DFT results

tetragonal InTe [I4/mcm], electrons; r²SCAN + spin-orbit coupling (remark: The undoped crystal's own electrons and holes change the coefficient by 10 μV/K or more up to 10¹⁹ per cm³ at 300 K, up to 10²⁰ at 600 K and up to 10²⁰ at 900 K, and the second set's often at heavier doping and lower temperature too. Those values hang on the overlap, and on giving electrons and holes the same relaxation time. r2SCAN can close a real gap. HSE06 gives these bands a gap of 0.15 eV); S at carrier concentration 1e+18 cm⁻³ and T = 600 K: -68 μV K⁻¹; S at carrier concentration 1e+19 cm⁻³ and T = 600 K: -87 μV K⁻¹; S at carrier concentration 1e+20 cm⁻³ and T = 600 K: -139 μV K⁻¹; S at carrier concentration 1e+21 cm⁻³ and T = 600 K: -72 μV K⁻¹